{"formula": "BeMnCl4", "sg": "Cmcm", "xc": "r2SCAN+U", "calculated min. direct gap [eV]": 4.23}